DFT results

With LAK, we obtain for La4As3 in I-43d (r2SCAN-relaxed structure) (remark: without dispersion, so weakly bound layers or chains may lie too far apart) an average Fermi velocity of 2.32 ×10⁵ m/s. Calculations on Lu3Ir3Ga8 in Immm (r2SCAN structure, axes a < b < c) with LAK yield an average Fermi velocity of 4.45 ×10⁵ m/s. Calculations on Pu2C3-type Y2C3 (r2SCAN-relaxed structure) with DFT-PBEsol yield an average Fermi velocity of 2.10 ×10⁵ m/s. With r²SCAN + spin-orbit coupling, we obtain for ZrCuGeAs in P4/nmm (r2SCAN structure) an average Fermi velocity of 7.14 ×10⁵ m/s. Calculations on Ni2MgLa2 in P4/mbm (r2SCAN-relaxed structure) with DFT-PBEsol yield an average Fermi velocity of 3.67 ×10⁵ m/s. With DFT-PBEsol, we obtain for AuSrSi3 in I4mm (r2SCAN-relaxed structure) an average Fermi velocity of 9.27 ×10⁵ m/s. Calculations on Pd4S in P-421c (r2SCAN structure) with DFT-PBEsol yield an average Fermi velocity of 2.86 ×10⁵ m/s. With hybrid DFT (HSE06), we obtain for In2Zr in I4_1/amd (r2SCAN-relaxed structure) an average Fermi velocity of 6.97 ×10⁵ m/s.